{"compound": "zinc and tungsten co-doped o-Hf0.5Zr0.5O2 (Pbcn), dopant contents 6.25% Zn and 6.25% W of cation sites", "system": "stress-free, one quasi-random Hf14Zr14Zn2W2O64 cell", "method": "r2SCAN+rVV10", "effective number of nearest neighbors of Zn": 5.6, "d_mean(Zn), bond length [Å]": 2.104, "effective number of nearest neighbors of Hf": 5.7, "d_mean(Hf), bond length [Å]": 2.073, "effective number of nearest neighbors of Zr": 5.7, "d_mean(Zr), bond length [Å]": 2.091}
{"compound": "amorphous phase of In-Ga-Zn-O with 1:3:2 cation stoichiometry", "system": "In atom (bonded to 5 O; 3.89 Å from the defect) at an O vacancy (charge 0; the missing O was bonded to 1 In, 1 Ga and 2 Zn; nearest metals In at 1.5 Å, Zn at 1.8 Å, Ga at 2.0 Å, Zn at 2.5 Å and Ga at 3.6 Å)", "method": "r²SCAN", "remark": "such values missed their lab check, which had only other elements; a learned potential made the glass", "quadrupole coupling constant C_Q of ¹¹⁵In [MHz]": 222, "electric-field-gradient (EFG) asymmetry η": 0.43}
{"compound": "ZrPtGa", "space_group": "P-62m", "method": "TASK", "remark": "not checked against measurements; the lattice has imaginary phonons at 295 K in one or more functionals", "spin-summed Fermi surface area [Å⁻²]": 11.0, "average Fermi velocity [×10⁵ m/s]": 6.42, "g(EF), electronic density of states per atom at the Fermi level [states/(eV atom)]": 0.192}
{"compound": "amorphous In-Ga oxide (In:Ga = 1:1)", "system": "O atom (bonded to 2 In and 2 Ga; 3.87 Å from the defect) at an O vacancy holding one H (charge -1; as H on metal; the missing O was bonded to 3 In and 1 Ga; nearest metals Ga at 1.5 Å, In at 2.4 Å, In at 2.4 Å, In at 2.5 Å and Ga at 3.6 Å)", "method": "LAK on r2SCAN geometries", "remark": "such values missed their lab check; a learned potential made the glass; it may ionize in a larger cell; metals trap two of the electrons, and in HSE06 such forms are almost never as stable as charge +1", "¹⁷O quadrupolar coupling constant C_Q [MHz]": 3.94}
{"compound": "clean InP(110)", "system": "neutral Se atom on P's site, 1.47 nm² cell", "method": "r2SCAN+rVV10", "top-layer Se Bader charge [e]": -0.82, "Bader charge of Se in the second atomic layer [e]": -0.87, "net atomic charge of Se from Bader analysis, third layer [e]": -0.89, "Bader charge of the Se atom in the fourth atomic layer [e]": -0.88, "Bader charge of the Se atom in the sixth atomic layer [e]": -0.87}
{"compound": "the gas-phase dissociation P(iPr)3⁺ → P(iPr)2 + iPr⁺", "method": "ωB97M-V//ωB97X-D3(BJ)", "remark": "not checked against measurements", "energy change on dissociation at 0 K [eV]": 2.76}
{"compound": "Os2Al3", "space_group": "I4/mmm", "system": "free-standing 0.99 nm diameter [110] nanowire, 25 atoms per repeat, as Al15Os10", "method": "r²SCAN", "remark": "partly reconstructed from the ideal cut; magnetic here, unlike the bulk, perhaps spuriously", "average bond length change upon relaxation from the ideal cut [%]": -0.5, "maximum wire width measured from nucleus to nucleus [Å]": 9.3}
{"compound": "Ti", "space_group": "P6_3/mmc", "system": "Ir dissolved", "method": "optB86b-vdW on r2SCAN geometries", "remark": "the same calculation in r2SCAN missed its lab check", "equilibrium activation energy for diffusion by the interstitial mechanism, relative to its most stable site [eV]": 1.83}
{"compound": "Nb2N", "space_group": "P-31m", "system": "Rh_N defect, the lowest of the inequivalent sites", "method": "optB86b-vdW on r2SCAN geometries", "remark": "not checked against measurements", "Rh impurity formation energy, referenced to bulk Rh and N2 [eV]": 6.63}
{"compound": "hydroxylated α-Al2O3(0001), with 15.3 bridging OH per nm²", "system": "reaction O-H* + O-Ta(NtBu)(NEt2)2* → (O)2Ta(NtBu)(NEt2)* + HNEt2 (later ligand exchange; following O-H* + Ta(NtBu)(NEt2)3 → O-Ta(NtBu)(NEt2)2* + HNEt2; the grafted Ta is bonded to one O and two OH of the surface), 1.37 nm² cell", "method": "HSE06-D3(BJ)//r2SCAN+rVV10", "remark": "r2SCAN+rVV10 missed its lab check on barriers; the path ends above the lowest product, and the step's own rise may be far lower", "overall Ea (max. rise from any state to a later state, incl. desorption) [eV]": 1.88}
{"compound": "SiC", "space_group": "P63mc", "system": "P on Si's site at the Si core of the Frank partial of vacancy type, 4H polytype, Burgers vector 1/4[0001], line along ⟨11-20⟩, fault plane (0001), lowest core structure found, one defect per 12.3 Å of line", "method": "r²SCAN", "dNN(P), bulk, q = +1 [Å]": 1.82, "Löwdin atomic charge on P in the bulk (q = +1) [e]": 1.30}
{"compound": "diamond-cubic Ge", "system": "B_Ge-S_Ge complex, at the measured lattice, charge 0, spin 1/2, about Cs symmetry, nucleus: Ge with 4 Ge at 2.42 to 2.44 Å, 2.42 Å from the atom with the most spin", "method": "HSE06", "remark": "rough, as it's sensitive to the k-mesh; the isotropic part lacks core polarization", "isotropic ⁷³Ge hyperfine constant [MHz]": -4.64, "⁷³Ge axial hyperfine parameter b (defined by A∥ = a + 2b) [MHz]": -1.93}